{"formula": "La6NiRhIn2", "sg": "P-1", "xc": "DFT (r2SCAN)", "elastic constant (C45) [GPa]": -2.1, "elastic constant (C46) [GPa]": -2.8, "elastic constant (C56) [GPa]": 0.9}